Formula & Space group & Theory & E$_{form}$ [eV/atom] \\
\hline
orthorhombic La$_{3}$NiO$_{4}$ & Cmmm, no. 65 & r2SCAN & -2.90 \\
hexagonal Fe$_{7}$B$_{3}$ & P6$_{3}$mc, no. 186 & PBEsol & -0.27 \\
Y2CuO4 & Cmce & r2SCAN & -2.97 \\
triclinic Zn$_{3}$O$_{2}$Se & P1, no. 1 & r2SCAN+rVV10 & -1.33 \\
orthorhombic Cu$_{4}$MgO$_{3}$ & Immm, no. 71 & r2SCAN & -0.88 \\
monoclinic Bi$_{2}$CoSnO$_{6}$ & P2$_{1}$/c, no. 14 & r2SCAN+U+rVV10 & -1.51 \\
monoclinic Sc$_{2}$SiTe$_{5}$ & P2/m, no. 10 & r2SCAN+rVV10 & -0.91 \\
triclinic Hg$_{3}$As$_{4}$O$_{12}$Cl$_{2}$ & P$\bar{1}$, no. 2 & r2SCAN+rVV10 & -1.12 \\